First-principles data

crystal, space group, case, theory, remark, highest optical phonon frequency at Γ [cm^-1]
NpAl3, "Pm-3m, cubic", "ε = +4.5% along [110], all other strain components zero", GGA-PBEsol, not the ground state; without LO-TO splitting, 267
MnNiGa4, "P4/mmm, tetragonal", -, PET-OMat-S (machine-learned potential), without LO-TO splitting, 269
Ti3NbRu2, "P4/mmm, tetragonal", -, PET-OMat-S (machine-learned potential), without LO-TO splitting, 334
Ba2MgAg3Sn4, P-4m2, -, PET-OMat-S (machine-learned potential), without LO-TO splitting, 211
InSiP, "R3m, rhombohedral", -, GGA-PBEsol, without LO-TO splitting, 461
Zr2Hf4TaMoGe4, "I4mm, tetragonal", -, PET-OMAD-S (machine-learned potential), without LO-TO splitting, 261
Pd5PbSb, "P4/mmm, tetragonal", -, PET-MAD-S 1.6 (machine-learned potential), without LO-TO splitting, 200
MnReB8, P2/m, -, GGA-PBEsol, without LO-TO splitting, 972